Computed values

Q: What does DFT-r2SCAN give for Sc2GaSi2 [P4/mbm]?
A: The ε_2 at 0.5 eV excluding the intraband (Drude) term is 42, the ε_2 at 0.75 eV excluding the intraband (Drude) term is 38, the ε_2 at 1 eV excluding the intraband (Drude) term is 31, the ε_2 at 1.25 eV excluding the intraband (Drude) term is 23, the ε_2 at 1.5 eV excluding the intraband (Drude) term is 24 and the ε_2 at 2 eV excluding the intraband (Drude) term is 24.

Task: estimate the DFT-r2SCAN result for HfAg [P4/nmm].
Answer: reflectance at 450 nm 55 %, reflectance at 550 nm 55 %, reflectance at 633 nm 55 % and reflectance at 650 nm 55 %

Task: estimate the DFT-r2SCAN result for BaMg₃Zn₂ [C2/m].
Answer: per-atom electron population of the occupied Ba(5p) states 6.0, centroid of the occupied Ba 5p PDOS (E_F = 0) -13.87 eV, per-atom electron population of the occupied Zn(3d) states 10 and centroid of the occupied Zn 3d PDOS (E_F = 0) -7.26 eV

Task: estimate the r²SCAN shifted to the HSE06 gap result for Rb₂CuAgH₄ [Fddd].
Answer: calculated blueshift of the absorption onset from the bandgap 0.15 eV, direct optical absorption onset E_onset at 10 μm⁻¹ 3.25 eV, optical absorption coefficient for vertical transitions at a wavelength of 589 nm 0.00 per μm and theoretical maximum power conversion efficiency of a 0.5 μm thick solar cell from direct absorption 9.1 %

Q: What does DFT-r2SCAN give for V₂SiC [P6₃/mmc]?
A: The shear modulus is 132 GPa, the tensile modulus is 330 GPa, the ν is 0.25, the mass density is 5.27 g/cm³, the bulk modulus B is 219 GPa and the universal anisotropy index (5G_V/G_R + K_V/K_R − 6) is 0.74.

Q: What does DFT-r2SCAN give for YMgNi2Ge2 [P-3m1]?
A: The average volume of yttrium atoms by Bader partitioning is 15.8 Å^3, the average volume of magnesium atoms by Bader partitioning is 5.2 Å^3, the average volume of nickel atoms by Bader partitioning is 16.6 Å^3 and the average volume of germanium atoms by Bader partitioning is 21.8 Å^3.

Q: What does DFT-r2SCAN give for Mg₄TiZn₅ [P4/mmm]?
A: The average volume of magnesium atoms by Bader partitioning is 6.4 Å^3, the average volume of titanium atoms by Bader partitioning is 12.5 Å^3 and the average volume of zinc atoms by Bader partitioning is 26.0 Å^3.

Task: estimate the DFT-HSE06 result for K₃Na₂TcO₆ [C2/m].
Answer: calculated direct band gap 2.81 eV and calculated band gap in the presence of spin-orbit coupling 2.70 eV